{"compound": "defect chalcopyrite zinc aluminum selenide", "method": "DFT (r2SCAN)", "volumetric mass density [g/cc]": 4.27, "energy above the lowest-energy combination of other phases [meV/atom]": -30, "energy of cohesion [eV per atom]": 3.67, "lab value": "density 4.37 g/cm³ (direct experimental density, not x-ray)"}